DFT results

[r2SCAN+D3] Lu3Al5C6 (space group P3m1, #156): net magnetization = 0.00 μB per atom
[r2SCAN+U] Fe3Cr3O8 (space group C2/m, #12): net magnetization = 0.00 μB per atom
[r2SCAN+rVV10] tetragonal perovskite barium titanium oxide: formation energy per atom = -3.49 eV per atom [experiment: formation enthalpy = -1659.8 kJ/mol (298 K)]
[r2SCAN] LuPdPb (space group P63mc): density = 11.46 g/cm³, energy relative to the most stable decomposition products = 25 meV/atom, atomization energy per atom = 4.46 eV per atom, density of states at the Fermi level = 0.75 per eV per atom
[r2SCAN] YFe4Cu2 (space group P42/mnm, #136): site magnetic moment (max.) = 2.91 Bohr magnetons, saturation magnetisation μ_0M_s = 1.23 T, magnitude of the spin polarisation of the Fermi-level density of states = 41 %, FM stabilisation energy against the most favourable competing order = 16 meV per magnetic atom
[r2SCAN] GdCoGe3 (space group I4mm, #107): density = 8.19 g/cm³, energy relative to the most stable decomposition products = 6 meV/atom, atomization energy per atom = 4.56 eV per atom, density of states at the Fermi level = 0.31 per eV per atom
[r2SCAN] Nb5Rh3O (space group P63/mcm): density = 9.65 g/cm³, energy relative to the most stable decomposition products = 44 meV/atom, atomization energy per atom = 6.47 eV per atom, density of states at the Fermi level = 0.88 per eV per atom
[r2SCAN] Eu2(OH)F3 (space group Pmn21, #31): mean atomic volume = 13.0 A^3/atom
[r2SCAN+U] BaNi2F6 (space group Pnma): mean atomic volume = 13.9 A^3/atom
[r2SCAN] V3Ru2Rh4Ga3 (space group P-3m1): mean atomic volume = 13.5 A^3/atom
[r2SCAN+U] Al2CrBO6 (space group P1, #1): theoretical bandgap = 3.22 eV
[DD-r2SCANH with spin-orbit coupling] caesium tetrachlorogallate (space group I-4, #82): theoretical bandgap = 8.05 eV
[r2SCAN] Li3Yb3BiSb2 (space group P-62m): theoretical bandgap = 0.00 eV
[r2SCAN] Mg8PdPb4 (space group Pm-3m, #221): net magnetization = 0.00 μB per atom
[r2SCAN] BaMnCuP2 (space group P42/mmc, #131): theoretical bandgap = 0.00 eV
[HSE06] HgAl2PoTe3 (space group Cm, #8): theoretical bandgap = 1.91 eV